DFT-PBE gives a neutral Al-on-As antisite defect (AlAs) in orthorhombic Al4P3As (space group Amm2, No. 38) (-1% biaxial strain in the (001) plane, 32-atom supercell) (remark: doubtful) a net spin magnetic moment per cell of 0.387 μ_B and a largest on-site spin moment of 0.030 μ_B.